Simulation summary

## Fe₃IBr₇ in P1, #1
r²SCAN+U+rVV10 results
I spin moment magnitude (with SOC): 0.24 μ_B

## AlTa₂C in R3m, #160
DFT (r2SCAN) results
E_form: -0.58 eV per atom

## K3Ge2Nb3O13 in P-62m
DFT (r2SCAN) results
magnitude of CQ(Nb): 45.7 MHz
highest Nb NQR frequency: 7.60 MHz

## turquoise (CuAl₆(PO₄)₄(OH)₈·4H₂O)
DFT (r2SCAN) results
E_form: -2.06 eV per atom